Ti6PdSb [Pm-3]; r2SCAN meta-GGA; DOS near E_F (about ±0.4 eV): 1.062 states/eV per atom; Voigt–Reuss–Hill shear modulus: 66.21 GPa; VRH Young's modulus: 170.6 GPa; elastic constant C11: 235.2 GPa; elastic constant C12: 83.67 GPa; elastic constant C44: 60.50 GPa
W5Nb2 [R-3m, rhombohedral]; rev-vdW-DF2; computed band gap: 0.0 eV
SnGe2Si9 [Cm, monoclinic]; HSE06 hybrid DFT; computed maximum bandgap in the neighbourhood of the Fermi energy: 0.876 eV; computed gap between the highest occupied and lowest unoccupied levels: 0.876 eV
ullmannite-type BiIrSe, Pb_{Bi} center, 1/8 substitution; HSE06 hybrid DFT (remark: doubtful: it includes the strain energy of another functional's geometry); ΔE_sub: 1.0 eV
LiNi2IO6 [R3], neutral Ni-on-I antisite, 40-atom cell; r2SCAN+rVV10; computed maximum bandgap in the neighbourhood of the Fermi energy: 0.816 eV; computed gap between the highest occupied and lowest unoccupied levels: 0.540 eV
GaSc5N6 [C2/m, monoclinic], neutral V_{N} center (site 2 of 2), 36-atom simulation cell, with respect to the elemental phases; PET-OMat-S (machine-learned potential); E_form: 3.0 eV
Mn3Nb2Ti [P4/mmm, tetragonal], (110)-oriented surface, film thickness 6.4 Å; DFT (PBEsol); surface formation energy: 2.9 J/m2
ZrTi2In5 [I4/mmm], neutral Ti vacancy, 32-atom cell; r2SCAN meta-GGA; DOS near E_F (about ±0.4 eV): 0.521 states/eV per atom
MgVGe [P4/nmm]; r2SCAN meta-GGA; DOS near E_F (about ±0.4 eV): 0.527 states/eV per atom
Nb2Ti3Ge3 [P6_3/mcm, hexagonal], substitutional vanadium on the titanium site, 1/12 substitution; r2SCAN meta-GGA; DOS near E_F (about ±0.4 eV): 0.645 states/eV per atom; DOS spin polarization near E_F: 6.24 %; highest spin magnetic moment among all atomic sites: 1.711 μB
ordered CdGeAs1.75P0.25 [R3m, rhombohedral]; DFT (PBEsol); DOS near E_F (about ±0.4 eV): 0.270 states/eV per atom; E_mix (ref. CdGeP2 and CdGeAs2, both Cm): -9.708 meV/atom
AlGaSiO5 [Cmc21]; HSE06 hybrid DFT; conduction-band effective mass: 0.41 mₑ
MoNb2Ta4 [Cmmm, orthorhombic]; r2SCAN+SOC; DOS near E_F (about ±0.4 eV): 0.886 states/eV per atom; E_mix (ref. Ta4Nb3 and Ta4Mo3, both P6/mmm): -6.923 meV/atom
Sr3CaS4 [Cmmm]; DFT (PBEsol); B_0: 55 GPa
Mg4CsAs3 [P4/mmm, tetragonal]; vdW-DF-cx; computed maximum bandgap in the neighbourhood of the Fermi energy: 1.224 eV; computed gap between the highest occupied and lowest unoccupied levels: 1.224 eV
Pb2AcNaS4 [I4/mmm, tetragonal]; r2SCAN meta-GGA; lattice constant a: 5.979 Å; cell parameter along the c axis: 12.01 Å
NiAs-type IrSb, (11-20)-oriented surface, film thickness 8.0 Å; optPBE-vdW (remark: doubtful: it includes the strain energy of another functional's geometry); surface formation energy: 1.1 J/m2
Ga6N2P3As [P3m1, trigonal], neutral V_{P} center (site 1 of 3), supercell of 36 atoms; TM; highest spin magnetic moment among all atomic sites: 0.212 μB
FePdP [P4/nmm]; SevenNet-l3i5 (machine-learned potential); Voigt–Reuss–Hill shear modulus: 57.01 GPa; VRH Young's modulus: 157.6 GPa; elastic constant C11: 282.0 GPa; elastic constant C12: 163.4 GPa; elastic constant C13: 189.9 GPa; elastic constant C33: 397.7 GPa
LaBaS2F [P4/nmm, tetragonal], (100)-oriented surface, film thickness 8.3 Å; HSE06 hybrid DFT; electron affinity χ: 3.2 eV
V2TiC2 [Immm, orthorhombic], (010)-oriented surface, film thickness 4.0 Å; r2SCAN meta-GGA; surface formation energy: 2.4 J/m2
lithium metaplumbate (Li2PbO3) [C2/c, monoclinic], (010)-oriented surface, film thickness 13.9 Å; HSE06 hybrid DFT; surface formation energy: 1.4 J/m2
Co5Ti [Cmmm, orthorhombic], (100)-oriented surface, film thickness 7.0 Å; BEEF-vdW (remark: doubtful: it includes the strain energy of another functional's geometry); surface formation energy: 2.5 J/m2
InMg7 [P-6m2, hexagonal], Sn_{Mg} center (site 2 of 3), 4.76% Sn doping; PBEsol+D3(BJ); DOS near E_F (about ±0.4 eV): 0.421 states/eV per atom
Al9Cu2Ag2Ni2 [P3m1, trigonal], Fe_{Cu} center (site 2 of 2), 1/6 substitution; HSE06 hybrid DFT; DOS near E_F (about ±0.4 eV): 0.171 states/eV per atom
CuDyOSe [P4/nmm, tetragonal]; HSE12s (remark: not the ground state); total magnetic moment per atom: 1.2 μB per atom
HfInCuO4 [Pmc2_1, orthorhombic], La_{Hf} center, 1/4 substitution; DFT (PBEsol); DOS near E_F (about ±0.4 eV): 0.185 states/eV per atom
gallium(II) sulfide (GaS) [R-3m, rhombohedral], Pd_{S} center, 1/14 substitution; DFT-LDA (remark: doubtful: it includes the strain energy of another functional's geometry); ΔE_sub: 2.1 eV
AgRuCa2O6 [R3, rhombohedral], neutral V_{Ca} center (site 2 of 2), supercell of 40 atoms; PBEsol+DMFT; highest long-lived on-site d-electron moment in the paramagnetic (PM) phase: 0.866 μB; largest equal-time local magnetic moment of any d shell: 1.831 μB
Ca2Zn4Ga3Al [C222], Ge substituting for Ga (5-fold site), 1 in 9; r2SCAN meta-GGA; lattice constant a: 5.839 Å; cell length b: 5.857 Å; cell parameter along the c axis: 10.96 Å; average distance from the dopant site to its 5 nearest neighbors: 2.538 Å; ΔV_atom/V_atom: -0.112 %
Ta4AlSi [I422], (100) surface, 6.2 Å film; HSE12s; electron work function: 3.8 eV
diamond (carbon); r2SCAN meta-GGA; Voigt–Reuss–Hill shear modulus: 547.5 GPa; VRH Young's modulus: 1169 GPa; elastic constant C11: 1108 GPa; elastic constant C12: 121.6 GPa; elastic constant C44: 586.8 GPa; ν_H: 0.068 [experimental value: shear modulus 530 GPa (diamond), Young's modulus 1200 GPa (diamond, 298 K), C11 1076 GPa (diamond, 300 K), C12 124 GPa (diamond, single crystal, 298 K), C44 577.4 GPa (cubic, 298 K), Poisson's ratio 0.07 (diamond, CVD)]